Task: estimate the PET-OMat-S (machine-learned potential) result for BaLaTi2O6 (space group Fm-3m) (shear strain of +3.38% between the [001] and [110] directions).
Answer: strain energy E_s 4.178 meV atom⁻¹ and shearing stress (τ) 3.102 GPa

Task: estimate the SevenNet-0 (machine-learned potential) result for LaVO3 (space group Pnma) (+1% biaxial strain in the (001) plane, other dimensions held).
Answer: strain energy E_s 2.358 meV atom⁻¹ and average in-plane stress (σ_xx + σ_yy)/2 (tensile > 0) 2.933 GPa

Task: estimate the CHGNet 0.3.0+D3(BJ) (machine-learned potential) result for GeSiN2O (space group Cm) (+3% strain applied along the [010] axis).
Answer: strain energy E_s 5.034 meV atom⁻¹ and stress along the uniaxial loading direction (positive for tension) 4.331 GPa

Q: What does GGA-PBEsol give for aluminium arsenate (space group P3_121) ((0001) biaxial strain, ε = +1.5%)?
A: The strain energy E_s is 0.753 meV atom⁻¹ and the average in-plane stress (σ_xx + σ_yy)/2 (tensile > 0) is 0.847 GPa.

Q: What does r2SCAN meta-GGA give for ZnCd5Te6 (space group P31m) (-2% biaxial strain in the (0001) plane)?
A: The strain energy E_s is 7.247 meV atom⁻¹ and the average in-plane stress (σ_xx + σ_yy)/2 (tensile > 0) is -1.617 GPa.

Q: What does PET-MAD-S 1.6+D3(BJ) (machine-learned potential) give for FeGa3 (space group P42/mnm) (+3% biaxial strain in the (001) plane)?
A: The strain energy E_s is 14.58 meV atom⁻¹ and the average in-plane stress (σ_xx + σ_yy)/2 (tensile > 0) is 5.150 GPa.

Task: estimate the SevenNet-0 (machine-learned potential) result for Al4HfZrC5 (space group R3m) ((0001)-plane biaxial strain: +3%, cell clamped out of plane).
Answer: strain energy E_s 28.65 meV atom⁻¹ and average in-plane stress (σ_xx + σ_yy)/2 (tensile > 0) 11.71 GPa

Q: What does GFN1-xTB (tight binding) give for Sn3Si7 (space group R3m) (-2.4% biaxial strain in the (0001) plane)?
A: The strain energy E_s is 12.51 meV atom⁻¹ and the average in-plane stress (σ_xx + σ_yy)/2 (tensile > 0) is -3.426 GPa.